DFT results

- bare (110) face of GaAs, surface As atom (bonded to H and 3 Ga; 0.3 Å below the adsorbate-free surface's top heavy atom) beside the adsorbed product of the step NH3 → NH2* + H* (NH3 dissociates at a bond to H), surface coverage 0.74 nm⁻²: r2SCAN on r2SCAN+rVV10 geometries (remark: the product may have lower forms) Bader charge on As in the ground state -0.28 e, Bader charge on As in the core-hole state, including the charge of the hole -0.36 e